Within ωB97X-D3(BJ), gaseous WH5⁺ (triplet, rearranged, cation of: tungsten pentahydride) is found to have a Hirshfeld charge of the tungsten atom of 0.86 e, a Hirshfeld q_min(H) of -0.04 e, a most positive H net atomic charge by Hirshfeld partitioning of 0.11 e, a spin population (Hirshfeld) of the tungsten atom of 1.86, a min. Hirshfeld spin on one H atom of 0.02 and a most positive spin population of an individual hydrogen atom from Hirshfeld analysis of 0.04.
gaseous WSCl4⁻ (doublet, anion of: tetrachlorosulfidotungsten) was studied in ωB97X-D3(BJ), where its Hirshfeld charge of the tungsten atom equals 0.35 e, its Hirshfeld charge of the sulfur atom equals -0.23 e, its per-atom Cl Hirshfeld charge equals -0.28 e, its spin population (Hirshfeld) of the tungsten atom equals 0.84, its spin population (Hirshfeld) of the sulfur atom equals -0.06 and its per-atom Cl Hirshfeld spin population equals 0.06.
gaseous W(OH)2 (name: dihydroxotungsten) was studied in ωB97X-D3(BJ) (remark: a ground state's spin is unsure), where its Hirshfeld charge of the tungsten atom equals 0.19 e, its net charge of each hydroxo group from Hirshfeld population analysis equals -0.10 e, its spin population (Hirshfeld) of the tungsten atom equals 2.02 and its Hirshfeld spin population ρs of each hydroxo group equals -0.01.
Within ωB97X-D3(BJ), gaseous WSCl4⁺ (doublet, cation of: tetrachlorosulfidotungsten) is found to have a Hirshfeld charge of the tungsten atom of 0.60 e, a Hirshfeld charge of the sulfur atom of 0.13 e, a Hirshfeld q_min(Cl) of 0.05 e, a most positive Cl net atomic charge by Hirshfeld partitioning of 0.08 e, a spin population (Hirshfeld) of the tungsten atom of -0.05 and a spin population (Hirshfeld) of the sulfur atom of 0.84.
gaseous WCl4 (name: tungsten tetrachloride) was studied in ωB97X-D3(BJ), where its Hirshfeld charge of the tungsten atom equals 0.48 e, its per-atom Cl Hirshfeld charge equals -0.12 e, its spin population (Hirshfeld) of the tungsten atom equals 1.49 and its per-atom Cl Hirshfeld spin population equals 0.13.
Within ωB97X-D3(BJ), gaseous W(O)Me2⁻ (doublet, anion of: dimethyloxotungsten) is found to have a Hirshfeld charge of the tungsten atom of 0.11 e, a Hirshfeld charge of the oxygen atom of -0.45 e, a Hirshfeld charge on each CH3 ligand of -0.33 e, a spin population (Hirshfeld) of the tungsten atom of 0.94, a spin population (Hirshfeld) of the oxygen atom of -0.02 and a Hirshfeld spin population on each methyl ligand of 0.04.
gaseous WFCl4⁻ (triplet, anion of: tetrachlorofluorotungsten) was studied in ωB97X-D3(BJ), where its Hirshfeld charge of the tungsten atom equals 0.41 e, its Hirshfeld charge of the fluorine atom equals -0.23 e, its Hirshfeld q_min(Cl) equals -0.37 e, its most positive Cl net atomic charge by Hirshfeld partitioning equals -0.22 e, its spin population (Hirshfeld) of the tungsten atom equals 1.58 and its spin population (Hirshfeld) of the fluorine atom equals 0.06.
gaseous WCl(NH2)⁻ (quartet, anion of: amidochlorotungsten) was studied in ωB97X-D3(BJ), where its Hirshfeld charge of the tungsten atom equals -0.32 e, its Hirshfeld charge of the chlorine atom equals -0.41 e, its net charge on the amido ligand from Hirshfeld population analysis equals -0.27 e, its spin population (Hirshfeld) of the tungsten atom equals 2.87, its spin population (Hirshfeld) of the chlorine atom equals 0.08 and its Hirshfeld spin population on the NH2 ligand equals 0.06.
gaseous WS3⁺ (doublet, cation of: tungsten trisulfide) was studied in ωB97X-D3(BJ), where its Hirshfeld charge of the tungsten atom equals 0.67 e, its per-atom S Hirshfeld charge equals 0.11 e, its spin population (Hirshfeld) of the tungsten atom equals -0.23 and its per-atom S Hirshfeld spin population equals 0.42.
gaseous WO2I⁺ (singlet, cation of: iododioxotungsten) was studied in ωB97X-D3(BJ), where its Hirshfeld charge of the tungsten atom equals 1.11 e, its per-atom O Hirshfeld charge equals -0.19 e and its Hirshfeld charge of the iodine atom equals 0.26 e.
Within ωB97X-D3(BJ), gaseous WCp2H⁻ (singlet, anion of: bis(cyclopentadienyl)hydridotungsten) is found to have a Hirshfeld charge of the tungsten atom of 0.07 e, a net Hirshfeld charge per cyclopentadienyl (Cp) ligand of -0.47 e and a Hirshfeld partial charge on the terminal hydrogen bound to the central tungsten of -0.13 e.
Within ωB97X-D3(BJ), gaseous WCl4(OH)⁻ (triplet, anion of: tetrachloro(hydroxo)tungsten) is found to have a Hirshfeld charge of the tungsten atom of 0.39 e, a Hirshfeld q_min(Cl) of -0.37 e, a most positive Cl net atomic charge by Hirshfeld partitioning of -0.24 e, a net Hirshfeld charge of the hydroxide ligand of -0.18 e, a spin population (Hirshfeld) of the tungsten atom of 1.59 and a min. Hirshfeld spin on one Cl atom of 0.07.
Within ωB97X-D3(BJ), gaseous W(CO)5(N2)⁻ (doublet, in loosely held pieces, anion of: pentacarbonyl(dinitrogen)tungsten) is found to have a Hirshfeld charge of the tungsten atom of -0.06 e and a spin population (Hirshfeld) of the tungsten atom of 0.36.
Within ωB97X-D3(BJ), gaseous WF3Cl2⁺ (singlet, cation of: dichlorotrifluorotungsten) is found to have a Hirshfeld charge of the tungsten atom of 0.98 e, a Hirshfeld q_min(F) of -0.11 e, a most positive F net atomic charge by Hirshfeld partitioning of -0.08 e and a per-atom Cl Hirshfeld charge of 0.15 e.
gaseous WCl2(OH) (name: dichloro(hydroxo)tungsten) was studied in ωB97X-D3(BJ), where its Hirshfeld charge of the tungsten atom equals 0.47 e, its per-atom Cl Hirshfeld charge equals -0.17 e, its net Hirshfeld charge of the hydroxide ligand equals -0.12 e, its spin population (Hirshfeld) of the tungsten atom equals 2.67, its per-atom Cl Hirshfeld spin population equals 0.12 and its Hirshfeld spin population of the OH ligand equals 0.10.
gaseous WO(OMe)2⁻ (doublet, anion of: dimethoxooxotungsten) was studied in ωB97X-D3(BJ), where its Hirshfeld charge of the tungsten atom equals 0.17 e, its Hirshfeld partial charge on the terminal oxygen bound to the central tungsten equals -0.47 e, its lowest net charge (Hirshfeld) on an individual methoxido ligand equals -0.36 e, its most positive Hirshfeld (stockholder) charge on a coordinated methoxy group equals -0.34 e, its spin population (Hirshfeld) of the tungsten atom equals 0.89 and its Hirshfeld spin population ρ_spin of the single-atom O substituent on the central W equals -0.01.
Within ωB97X-D3(BJ), gaseous WH4⁻ (quartet, anion of: tungsten tetrahydride) is found to have a Hirshfeld charge of the tungsten atom of -0.14 e, a per-atom H Hirshfeld charge of -0.22 e, a spin population (Hirshfeld) of the tungsten atom of 2.81 and a per-atom H Hirshfeld spin population of 0.05.
gaseous WCl2⁺ (quartet, cation of: tungsten dichloride) was studied in ωB97X-D3(BJ), where its Hirshfeld charge of the tungsten atom equals 0.82 e, its per-atom Cl Hirshfeld charge equals 0.09 e, its spin population (Hirshfeld) of the tungsten atom equals 2.94 and its per-atom Cl Hirshfeld spin population equals 0.03.
gaseous WOCl (name: chlorooxotungsten) was studied in ωB97X-D3(BJ), where its Hirshfeld charge of the tungsten atom equals 0.52 e, its Hirshfeld charge of the oxygen atom equals -0.33 e, its Hirshfeld charge of the chlorine atom equals -0.20 e, its spin population (Hirshfeld) of the tungsten atom equals 2.94, its spin population (Hirshfeld) of the oxygen atom equals -0.01 and its spin population (Hirshfeld) of the chlorine atom equals 0.07.
gaseous W(NtBu)(NMe2)⁻ (triplet, anion of: (tert-butylimido)(dimethylamido)tungsten) was studied in ωB97X-D3(BJ) (remark: a ground state's spin is unsure), where its Hirshfeld charge of the tungsten atom equals -0.10 e, its q_Hirshfeld(NtBu) equals -0.53 e, its dimethylamido ligand charge (Hirshfeld) equals -0.37 e, its spin population (Hirshfeld) of the tungsten atom equals 2.03, its Hirshfeld spin population (Nα − Nβ) of the tBuN moiety equals -0.06 and its integrated spin density on the dimethylamido moiety (Hirshfeld partitioning) equals 0.03.
Within ωB97X-D3(BJ), gaseous W(NtBu)2(NMe2)2 (name: bis(tert-butylimido)bis(dimethylamido)tungsten (BTBMW)) is found to have a Hirshfeld charge of the tungsten atom of 0.65 e, a Hirshfeld charge on each tert-butylimido ligand of -0.23 e and a charge per NMe2 ligand (Hirshfeld) of -0.10 e.
Within ωB97X-D3(BJ), gaseous WCp(CO)⁻ (singlet, anion of: carbonyl(cyclopentadienyl)tungsten) (remark: a ground state's spin is unsure; the ion may have a lower form) is found to have a Hirshfeld charge of the tungsten atom of -0.15 e, a Hirshfeld charge of the cyclopentadienyl ligand of -0.38 e and a CO ligand charge (Hirshfeld) of -0.47 e.
gaseous WO2(OH)(OtBu) (name: (tert-butoxo)(hydroxo)dioxotungsten) was studied in ωB97X-D3(BJ), where its Hirshfeld charge of the tungsten atom equals 0.88 e, its stockholder (Hirshfeld) charge on each O atom attached solely to the central W equals -0.36 e, its net Hirshfeld charge of the hydroxide ligand equals -0.12 e and its Hirshfeld partial charge of the tert-butoxo ligand equals -0.04 e.